Calculated properties

Crystal	Symmetry	Theory	Remark	Result
Cu1 La3 O3 Se2	P4/nmm	DFT-r2SCAN	-	shear modulus 28 GPa; Young's modulus 75 GPa
Ba1 Ru2 Sb2	I4/mmm	r2SCAN+rVV10	-	shear modulus 38 GPa; Young's modulus 97 GPa
Al1 Ba1 La1 O6 Sn1	F-43m	a calculation of effective masses (r2SCAN on HSE06's structure, without spin-orbit coupling)	or more	electron mass in the lightest direction 50.00 mₑ; electron mass in the heaviest direction 50 mₑ
Ge1 Te4 Zn2	I-4	r2SCAN+rVV10	-	energy of formation -0.31 eV per atom